DFT results

Task: estimate the HSEsol result for As incorporated on the S sublattice in CsAuS (space group Cmcm) (1/8 substitution).
Answer: computed HOMO-LUMO gap 1.239 eV, net spin magnetic moment per cell 1 Bohr magnetons and max. atomic spin moment m$_{s}$ 0.315 Bohr magnetons

Task: estimate the r2SCAN+SOC result for the (11-20) surface plane of Ba$_{2}$PtCu (space group R3m) (slab thickness = 4.4 Å).
Answer: work function 2.53 eV

Task: estimate the r2SCAN+SOC result for SrCa$_{2}$YPd (space group P4/mmm).
Answer: density of states within about 0.4 eV of the Fermi energy 0.854 states/eV per atom

Q: What does r²SCAN give for V$_{3}$B$_{3}$C (space group Cmcm)?
A: The volume per atom is 8.5 Å³/atom.

Q: What does GGA-PBEsol give for the (110) surface plane of U$_{2}$PtC$_{2}$ (space group I4/mmm) (slab thickness = 9.8 Å)?
A: The magnetic moment per atom is 0.58 Bohr magnetons per atom.

Q: What does r2SCAN+SOC give for the (100) surface of Hf2RuSi2 (space group P4/mbm) (12.5 Å film) (remark: doubtful: it includes the strain energy of another functional's geometry)?
A: The surface formation energy is 2.45 J/m2.

Task: estimate the r²SCAN result for Cd$_{3}$HgZn$_{2}$Te$_{6}$ (space group P1).
Answer: lattice parameter a 4.521 angstrom, unit-cell edge length b 9.064 angstrom and lattice constant c 10.15 angstrom

Q: What does LDA give for a slab cut parallel to the (010) plane of MgHgS$_{2}$ (approximately 9 Å thick, indexed in the ordered unit cell, with Zn on the outermost Hg sites)?
A: The computed band gap is 1.89 eV.

Q: What does SevenNet-l3i5 (machine-learned potential) give for Cu incorporated on the Al sublattice in γ-TiAl (space group P4/mmm) (1/16 substitution)?
A: The substitution energy is 0.49 eV.

Q: What does r2SCAN+SOC give for RbLiHgF$_{6}$ (space group P312)?
A: The density of states within about 0.4 eV of the Fermi energy is 0.608 states/eV per atom.

Task: estimate the r²SCAN result for the (010) surface plane of Ca$_{6}$PdAu$_{5}$ (space group Cmmm) (slab thickness = 7.5 Å).
Answer: surface formation energy 0.69 J/m2

Q: What does LDA give for a neutral Si-on-Ge antisite in Si2GeSn (space group I212121) (32-atom cell, from the pure elements) (remark: doubtful: it includes the strain energy of another functional's geometry)?
A: The formation enthalpy is 0.13 eV.

Q: What does HSE06 give for P incorporated on the S sublattice (next to 2 Sn and 1 Zr) in a sheet of ZrSnS$_{2}$Te$_{2}$ (1/12 substitution) (remark: doubtful: this method may have relaxed the cell to another structure than the given one)?
A: The substitution energy is 1.48 eV.

Task: estimate the r²SCAN result for MgTa$_{2}$Se$_{2}$S$_{2}$ (space group Pnnm).
Answer: computed band gap 0.50 eV

Task: estimate the r2SCAN+D3(BJ)-ATM result for the (100) surface plane of Ti$_{2}$Nb$_{5}$Mo (space group I4/mmm) (slab thickness = 9.1 Å).
Answer: density of states within about 0.2 eV of the Fermi energy 1.355 states/eV per atom

Task: estimate the BEEF-vdW result for a slab cut parallel to the (110) plane of Ca$_{2}$Sn$_{2}$AsP (around 12 Å in thickness).
Answer: density of states within about 0.2 eV of the Fermi energy 0.288 states/eV per atom

Q: What does rVV10 give for Te incorporated on the Se sublattice (site 1 of 3) in Nb$_{2}$Mo$_{2}$S$_{5}$Se$_{3}$ (space group P1) (1/6 substitution)?
A: The density of states within about 0.4 eV of the Fermi energy is 0.614 states/eV per atom.

Task: estimate the SevenNet-0 (machine-learned potential) result for Ba6O5F (space group C2/m).
Answer: bulk modulus 57 GPa

Task: estimate the r²SCAN result for La substituting for Sr in SrMg11Pt (space group C2/m) (1 in 4).
Answer: substitution energy -0.48 eV

Task: estimate the LDA result for Ba8Ir4Cu3Au (space group R3m) (remark: doubtful: it includes the strain energy of another functional's geometry).
Answer: formation energy -0.02 eV per atom

Task: estimate the HSE06 result for the (11-20) surface of Ag2Cu7 (space group R-3) (9.1 Å film).
Answer: computed band gap 0.00 eV

Task: estimate the r2SCAN+SOC result for Cd incorporated on the Al sublattice in Sr$_{2}$AlO$_{3}$H (space group I4mm) (1/9 substitution) (remark: doubtful: it includes the strain energy of another functional's geometry).
Answer: substitution energy 7.17 eV

Q: What does GGA-PBEsol give for Al substituting for Hg (next to 2 Se and 2 Te) in Hg2Zn4SeTe5 (space group Cm) (1 in 6) (remark: doubtful)?
A: The substitution energy is -0.20 eV.

Q: What does GGA-PBEsol give for Cu$_{17}$In$_{2}$ (space group R-3m)?
A: The lattice parameter a is 8.260 angstrom and the lattice constant c is 12.33 angstrom.

Q: What does HSE06 give for the neutral Ba vacancy (next to 6 Au and 6 P) in Ba$_{3}$Au$_{2}$Zn$_{2}$P$_{4}$ (space group P-3m1) (33-atom supercell)?
A: The density of states within about 0.4 eV of the Fermi energy is 0.092 states/eV per atom.

Task: estimate the r2SCAN+D4 result for an atomically thin sheet of stage-2 lithiated graphite (LiC$_{12}$) (3L) (remark: doubtful).
Answer: work function 3.32 eV

Q: What does r²SCAN give for a slab cut parallel to the (110) plane of NbPt$_{2}$ (roughly 10 Å in thickness, outermost Nb sites occupied by Ta)?
A: The density of states within about 0.2 eV of the Fermi energy is 0.536 states/eV per atom.

Q: What does HSE06 give for the (100) surface plane of Rb$_{2}$VCl$_{3}$F (space group Immm) (slab thickness = 10.5 Å) (remark: not the ground state)?
A: The mean nearest-neighbour distance is 2.594 angstrom, the slab thickness between the outermost nuclei is 8.918 angstrom and the minimum interatomic distance is 2.008 angstrom.

Task: estimate the HSE06 result for TiMo$_{3}$Se$_{2}$Te$_{6}$ (space group P3m1).
Answer: density of states within about 0.4 eV of the Fermi energy 0.128 states/eV per atom

Q: What does LDA give for the (10-11) surface of Sn4SbP2 (space group R-3m) (10.5 Å film)?
A: The density of states within about 0.2 eV of the Fermi energy is 0.405 states/eV per atom.

Q: What does r2SCAN-L give for a neutral W antisite on the Mg site in Mg$_{2}$WPd$_{9}$ (space group P4/mmm) (48-atom supercell)?
A: The density of states within about 0.4 eV of the Fermi energy is 0.516 states/eV per atom.

Q: What does HSE12 give for the (101) surface of TaRu3Ge2 (space group P4/mmm) (11.4 Å film)?
A: The work function is 4.61 eV.